Computed values

* B1 MgO, C dopant on an O site, charge -2, atom: Mg with 1 C at 2.05 Å and 5 O at 2.16 to 2.19 Å, 2.1 Å from the defect: r2SCAN meta-GGA ground-state partial charge on magnesium from Bader analysis 1.63 e, change in Mg Bader charge relative to the perfect crystal -0.04 e
* Mg/1H-MoTe2 monolayer with one upper-face Te monovacancy (one Mg atom, no substrate), adsorbed from below: r2SCAN+rVV10 Mg Bader charge 0.97 e, Hirshfeld atomic spin moment, Mg 0.65 μB, total spin moment of the cell 0 μB, closest Mg–Te distance 2.90 Å
* alpha-quartz SiO2 [P3221], Mg on Si's site next to S on O's site, charge 0, atom: Mg with 4 O at 1.85 to 2.20 Å, part of the defect: r2SCAN meta-GGA ground-state partial charge on magnesium from Bader analysis 1.69 e
* GaSb [F-43m], Mg replacing Ga at the coherent twin interface with (111) twin plane, rotational twin, defect charge q = -1: r2SCAN meta-GGA Bader charge of Mg at the site nearest the fault plane 1.54 e, nearest-neighbor distance of Mg on the site nearest the fault plane 2.742 Å, Q_Bader(Mg), far from the fault 1.54 e, shortest bond length of Mg in the bulk-like region away from the fault 2.738 Å
* interstitially incorporated Mg in amorphous Zr2Al2O7, q = +2, mean over supercells: r2SCAN meta-GGA (remark: a learned potential made the glass) Bader atomic charge of Mg at the migration starting point 1.75 e, total magnetisation at the starting point of the migration path 0 μB, distance between Mg and the closest neighboring atom in the initial configuration for migration 1.98 Å, strain energy of the amorphous host at the initial state of the hop 2.58 eV
* InGaZnO4 [P2/m], Al dopant on a Ga site next to a Mg dopant on a Zn site, Ga and Zn ordered in rows, charge 0, atom: Mg with 5 O at 1.97 to 2.20 Å, part of the defect: r2SCAN meta-GGA ground-state partial charge on magnesium from Bader analysis 1.67 e
* one Mg atom on free-standing pristine monolayer 1T-PtSe2, where it lands: r2SCAN+rVV10 Mg Bader charge 1.35 e, Hirshfeld atomic spin moment, Mg 0.00 μB, total spin moment of the cell 0 μB, closest Mg–Se distance 2.56 Å
* monoclinic HfO2(010) between TiN(001) electrodes with 3.7 more O per nm², added Mg atom (bonded to 5 O at 1.96 to 2.17 Å; 3.2 Å into the monoclinic HfO2(010) from the electrode's outer plane) at Mg on Hf's site (3.2 Å into the monoclinic HfO2(010) from the electrode's outer plane) in a stack: r2SCAN meta-GGA (remark: one small model of the interface) ground-state atoms-in-molecules (AIM) charge on Mg 1.77 e, occupancy gain of the atom carrying the core hole (states within about ±1 eV of E_F) 0.00
* InN [P63mc], Mg substituting for In at the I1 intrinsic stacking fault on (0001), net charge -1 e: r2SCAN meta-GGA Bader charge of Mg at the site nearest the fault plane 1.70 e, nearest-neighbor distance of Mg on the site nearest the fault plane 2.106 Å, Q_Bader(Mg), far from the fault 1.70 e, shortest bond length of Mg in the bulk-like region away from the fault 2.106 Å
* interstitially incorporated Mg in amorphous Ru50Ta50, relaxation started from the biggest holes in the network, averaged over sites: r2SCAN meta-GGA (remark: a learned potential made the glass) Bader charge of Mg at the transition state of the easiest hop 1.54 e, Bader volume of Mg at the saddle point of the lowest-barrier hop 5.4 Å3, magnetic moment of Mg at the saddle point of the jump with the lowest migration barrier 0.0 μB, distance between Mg and the closest neighboring atom at the saddle point of the lowest-barrier jump 2.54 Å
* an extra Mg atom in amorphous AlN, charge 0, mean over cells' lowest sites: r2SCAN meta-GGA (remark: a learned potential made the glass) Mg Bader charge 1.63 e, total spin moment of the cell 0 μB
* one Mg atom on free-standing monolayer h-BN with a 21.8° tilt boundary of pentagons and heptagons, with N-N bonds, where it lands from below: r2SCAN+rVV10 Mg Bader charge 1.71 e, Hirshfeld atomic spin moment, Mg 0.00 μB, total spin moment of the cell 0 μB, closest Mg–N distance 1.90 Å
* ZnO [P63mc], Mg on Zn's site at the prismatic stacking fault on (11-20), with a shift of 1/2[1-101], charge 0: r2SCAN meta-GGA Bader charge of Mg at the site nearest the fault plane 1.74 e, nearest-neighbor distance of Mg on the site nearest the fault plane 1.943 Å, Q_Bader(Mg), far from the fault 1.74 e, shortest bond length of Mg in the bulk-like region away from the fault 1.961 Å, defect relaxation volume away from the fault, in the bulk-like region 0.0 Å3
* Rh [Fm-3m], substitutional Mg on the Rh site at the (111) intrinsic stacking fault: r2SCAN meta-GGA Bader charge of Mg at the site nearest the fault plane 1.62 e, nearest-neighbor distance of Mg on the site nearest the fault plane 2.7 Å, Q_Bader(Mg), far from the fault 1.61 e, shortest bond length of Mg in the bulk-like region away from the fault 2.697 Å, defect relaxation volume away from the fault, in the bulk-like region 1.6 Å3
* an extra Mg atom in amorphous LaAlO3, charge +2, mean over cells' lowest sites: r2SCAN meta-GGA (remark: a learned potential made the glass) Mg Bader charge 1.75 e, total spin moment of the cell 0 μB
* added magnesium atom in amorphous SiO2 with OH/Si = 1/6, q = +2, mean over supercells: r2SCAN meta-GGA (remark: the glass is a bond-switching model) Bader atomic charge of Mg at the migration starting point 1.79 e, total magnetisation at the starting point of the migration path 0 μB, distance between Mg and the closest neighboring atom in the initial configuration for migration 2.04 Å, strain energy of the amorphous host at the initial state of the hop 2.08 eV